First-principles data

With HSE03, we obtain for AlIn2B3P3Sb3 [P31m, trigonal] an atomic volume of 20.9 Å³ per atom. With HSEsol, we obtain for the (110) face of Ti3Cu2 [I4/mmm, tetragonal] (film 8.7 angstroms in thickness) a mean density of states in a window of roughly ±0.2 eV centred on E_F of 0.660 states/eV per atom. Calculations on Cr2Ag2SbS6 [C2/m, monoclinic] with HLE17 yield a magnetic moment of 0.45 μ_B/atom. With PBEsol+DMFT, we obtain for CoPt6Sn [P4/mmm] a largest paramagnetic-state d-shell local moment at long times of 1.826 μB and a highest instantaneous on-site magnetic moment of the d electrons of 1.985 μB.